Calculated properties

According to r2SCAN, ruthenium aluminide [Pm-3m] (relaxed [100] tensile loading at a fixed hydrostatic pressure of 4 GPa, with the pressurized crystal as the stress and strain reference) has an enthalpy per atom at 1% tensile strain relative to zero strain of 1.0 meV/atom, an enthalpy per atom at 2.5% tensile strain relative to zero strain of 6.1 meV/atom, an enthalpy per atom at 5% tensile strain relative to zero strain of 23.3 meV/atom, an enthalpy per atom at 7.5% tensile strain relative to zero strain of 50.2 meV/atom, an enthalpy per atom at 10% tensile strain relative to zero strain of 85.4 meV/atom and an enthalpy per atom at 12.5% tensile strain relative to zero strain of 127.7 meV/atom.

According to rev-vdW-DF2, Co(CO)$_{4}$ adsorbed on the Si-terminated CoSi$_{2}$(111) surface precovered with 16.1 Si atoms/nm² (1.12 nm² surface supercell) has a shortest Co–Si bond length between adsorbate and surface of 2.44 Å, a length of the longest Co-C bond within the adsorbed species of 1.79 Å and a r(C–O) within the adsorbate of 1.15 Å.

At the PBEsol on r²SCAN geometries level, the (0001) lamella of four cubic-stacked layers in yttrium [P6$_{3}$/mmc] (two-interface total) (remark: not checked against measurements) shows a fault energy per unit area of 145 mJ/m².

At the r²SCAN+rVV10 level, one In atom on substrate-free monolayer 1H-WSe$_{2}$ with a W-centred vacancy including three of its first-shell Se atoms (cut from the top face) (remark: this method missed its lab check) shows a depth of the deepest binding site below the free-atom energy (positive if bound) of 2.64 eV, a transition-state energy for penetration relative to the free atom of -2.07 eV, an E$_{f}$ at the lowest-energy site (μ_In = bulk In) of 0.01 eV, an energy change on moving one In atom from the bulk to the transition state for crossing the sheet of 0.57 eV, an energy relative to an adatom on the pristine sheet at its deepest site of -1.81 eV and a relative energy of the pass-through transition state (zero: adatom on pristine sheet) of -1.25 eV.

According to r2SCAN, a Zn atom (bonded to 4 O and 1 H; to 4 O without the defect; 1.71 Å from the defect) at interstitial H (charge -1; as H on metal; nearest metals Zn at 1.7 Å, Zn at 1.7 Å, Zn at 2.4 Å, Zn at 2.5 Å and Zn at 3.0 Å) in a-InGaZnO$_{4}$ (cooling rate 270 K/ps) (remark: not checked against measurements; a learned potential made the glass; usually not the lowest form at this charge; without the cell's charged background, about 0.2 eV higher per unit of positive charge; with the core hole its sign may differ) has an initial-state Zn 1s core-level binding energy shift relative to the Zn average in the defect-free film of -0.03 eV and an initial-state Zn 1s core-level binding energy shift relative to the same atom in the defect-free structure of 0.19 eV.

At the PBEsol level, randomly placed Zr vacancies in ZrSi2 [Cmcm] (2.9 per 100 lattice sites, or 9% of the Zr sites) shows a density of states at the Fermi level of 0.23 states/(eV atom).

According to r²SCAN+SOC, lutetium monosilicide [Cmcm] (remark: not checked against measurements) has a ballistic conductance per unit area across the (001) plane of 0.764 ×10¹⁵ S/m², a ballistic conductance per unit area across the (100) plane of 0.229 ×10¹⁵ S/m², a ballistic conductance per unit area across the (010) plane of 0.303 ×10¹⁵ S/m², a ballistic conductance per unit area across the (110) plane of 0.246 ×10¹⁵ S/m², a ballistic conductance per unit area across the (101) plane of 0.590 ×10¹⁵ S/m² and a ballistic conductance per unit area across the (011) plane of 0.722 ×10¹⁵ S/m².

At the HSE06//r²SCAN+rVV10 level, α-cristobalite SiO2(101) with 4.9 Cl per nm² (remark: a thin slab's edges, which may be those of its other face) shows a valence band maximum relative to vacuum of -9.26 eV and a CBM vs. vacuum of -1.52 eV.

According to HSE06-D3(BJ)//r²SCAN+rVV10, the reaction OH* + Hacac → acac* + H2O (Hacac = acetylacetone (enol)) on amorphous MoO$_{3}$ with 4.1 OH/nm² (model of the native oxide on Mo) (1.46 nm² surface unit cell) (remark: r2SCAN+rVV10 missed its lab check on barriers; one patch of a glass that a learned potential made) has a ΔE‡ relative to the separated reactants of -0.51 eV.

According to r²SCAN + Boltzmann transport with a constant mean free path, HfOsGe [P-62m] (r2SCAN-optimized geometry) (remark: this method missed its lab check; a component's sign depends on the scattering that is assumed; so anisotropic that a polycrystal's value can lie far from the mean) has an ordinary R$_{H}$ at 295 K (H ∥ a, low-field limit, negative if electron-like) of -1.28 ×10⁻¹⁰ m³/C, an ordinary Hall coefficient R$_{0}$ in the low-field limit (T = 295 K, H ∥ c, negative for electrons) of -21.0 ×10⁻¹⁰ m³/C and a directionally averaged low-field Hall coefficient R$_{0}$ at T = 295 K of -7.84 ×10⁻¹⁰ m³/C.

According to HSE06 on r²SCAN+rVV10 geometries, a 7-layer stack of MoS2 in AbA BcB CaC AbA BcB CaC AbA stacking (sites lettered from the bottom, anions in capitals) (remark: not checked against measurements) has a VBM weight on layer 6 from the bottom of 40 %, a VBM weight on layer 7 from the bottom of 13 %, a conduction band minimum at K relative to the top vacuum level of -4.519 eV, a projected weight of the lowest-energy conduction band state on layer 1 from the bottom of 100 %, a projected weight of the lowest-energy conduction band state on layer 2 from the bottom of 0.00 % and a projected weight of the lowest-energy conduction band state on layer 3 from the bottom of 0.00 %.

At the HSE06 on r²SCAN geometries level, an O atom (bonded to 1 In, 1 Ga and 2 Zn at 1.98 to 2.21 Å) in amorphous In-Ga-Zn-O (In:Ga:Zn = 1:1:2) (pristine, quenched model 2) (remark: such values missed their lab check; a learned potential made the glass) shows a ¹⁷O quadrupolar coupling constant C_Q of 1.84 MHz.

At the rev-vdW-DF2 level, EtNH2 adsorbed on bare TiN(100) (coverage 0.86 × 10¹⁴ cm⁻², molecular state) shows a shortest bond from adsorbate N to surface Ti of 2.29 Å.

At the r²SCAN+rVV10+SOC level, (CH)_Se in free-standing monolayer InSe (remark: such values missed their lab check) shows a charge-state transition level (0/+) referenced to the VBM of 0.04 eV, a charge-state transition level (0/+) under the CBM of 2.01 eV, a (+1/0) transition level referenced to vacuum of -6.20 eV, a charge-state transition level (−/0) referenced to the VBM of 0.58 eV, a charge-state transition level (−/0) under the CBM of 1.47 eV and a (0/-1) transition level referenced to vacuum of -5.66 eV.

According to rev-vdW-DF2, IrCp(CO) adsorbed on Al/Ir-terminated IrAl(110) has a shortest Ir–Al bond length between adsorbate and surface of 2.49 Å, a shortest iridium-iridium bond from adsorbate to surface of 2.81 Å, a shortest C–Ir bond length between adsorbate and surface of 1.99 Å, a length of the longest Ir-C bond within the adsorbed species of 2.30 Å, a longest C-C bond length in the adsorbate of 1.45 Å and a r(C–O) within the adsorbate of 1.19 Å.

According to r2SCAN, wz-AlN:Mg,Ta with 33.3% Mg and 16.7% Ta as percentages of all cation sites (fully relaxed, single Al$_{24}$Mg$_{16}$Ta$_{8}$N$_{48}$ SQS, single domain) (remark: the same calculation in r2SCAN+rVV10 missed its lab check; functionals disagree widely) has a d33,f (clamped film, along c) of 18.30 pm/V.

According to LDA on r²SCAN+rVV10 geometries, a wurtzite AlN(0001) film sandwiched between two Al(111) electrodes under short-circuit boundary conditions (film thickness 8 cation planes, face-centered cubic aluminum strained in-plane to match the film, atomically sharp interfaces, single-domain state) (remark: not checked against measurements; an electrode reconstructed) has an electric field across the film thickness (negative when opposing the polarisation) of 0.4 MV/cm.

According to rev-vdW-DF2//r²SCAN+rVV10, SiH4 adsorbed on H-terminated Si$_{0.5}$Ge$_{0.5}$(100)-(2×1) (one H per dimer atom) (1.22 nm² surface unit cell) (remark: not checked against measurements; one random arrangement of the alloy) has a molecular E$_{ads}$, negative for exothermic adsorption of -0.20 eV.

At the harmonic transition-state theory on optB88-vdW//rev-vdW-DF2 level, the reaction Rh(hfac)(CO)2* → Rh(CO)2* + hfac* on Rh(211) (hfac: hexafluoroacetylacetonate) (remark: the same calculation in rev-vdW-DF2 missed its lab check on barriers; DFT didn't follow the whole path) shows a log₁₀ of the forward rate constant k$_{f}$ (s⁻¹) at 200 °C of 6.9, a log₁₀ of the forward rate constant k$_{f}$ (s⁻¹) at 300 °C of 8.0, a log₁₀ of the forward rate constant k$_{f}$ (s⁻¹) at 400 °C of 8.7, a common logarithm of the rate constant of the back reaction in s⁻¹ per site, at 300 °C and unit coverages of 6.0 and a log₁₀ of the surface reaction probability per collision from the gas phase at 300 °C of 0.0.

At the r2SCAN level, an O atom (bonded to 3 Ga; 2.76 Å from the defect) at interstitial H (charge -1; as H on metal; nearest metals Ga at 1.6 Å, Ga at 2.5 Å, In at 2.7 Å, Ga at 2.9 Å and Ga at 3.4 Å) in amorphous In-Ga-Zn-O (In:Ga:Zn = 1:4:1) (remark: such values missed their lab check; a learned potential made the glass; usually not the lowest form at this charge) shows a ¹⁷O quadrupolar coupling constant C_Q of 4.86 MHz and a η$_{Q}$ of 0.38.

At the r²SCAN+rVV10 level, the perovskite compound BaSnO$_{3}$ (stress-free, space group Pm-3m) (remark: not checked against measurements) shows a CN_eff(Sn) of 6, a largest deviation of Sn from its ideal lattice site of 0.00 Å and a largest deviation of O from its ideal lattice site of 0.00 Å.

According to r²SCAN+SOC + Boltzmann transport with a constant relaxation time, YMoC2 [Pnma] (r2SCAN structure, axes b < a < c) (remark: the same calculation in r2SCAN missed its lab check on Hall coefficients for a constant mean free path; the mean Hall coefficient's sign depends on the scattering that is assumed) has an ordinary R$_{H}$ at 295 K (H ∥ a, low-field limit, negative if electron-like) of 4.11 ×10⁻¹⁰ m³/C, a low-field ordinary Hall constant at 295 K for a field applied along the b direction (positive if hole-like) of -2.66 ×10⁻¹⁰ m³/C, an ordinary Hall coefficient R$_{0}$ in the low-field limit (T = 295 K, H ∥ c, negative for electrons) of 7.11 ×10⁻¹⁰ m³/C and a directionally averaged low-field Hall coefficient R$_{0}$ at T = 295 K of 2.85 ×10⁻¹⁰ m³/C.

At the PBE0-D3(BJ)//ωB97X-D3(BJ) level, dissociative ionization of gas-phase ReO$_{3}$Br by electron impact to give ReO$_{2}$Br⁺ + O + 2e⁻ (remark: not checked against measurements) shows a thermodynamic threshold energy at 0 K of 15.47 eV.

According to HSE06-D3(BJ)//r²SCAN+rVV10, the etch step H2O2(g) → H2O (near the surface, with no covalent bond to it) + O (on the site's own Si and its neighbour Si), with the surface's Si-Si (the named bond) parted (the first reaction of H2O2 near the Si-Si dimer bond of (*Ge)(*Si)(*SiH)SiH; Ge in place of one of the site's Si neighbours) on (2×1)-reconstructed Si(100) carrying one H on every dimer atom (surface unit cell of 1.18 nm²) (remark: not checked against measurements) has an initial-state adsorption energy E$_{ads}$ (negative values indicate binding) of -0.20 eV and a reaction energy from the separated reactants to the product of -5.25 eV.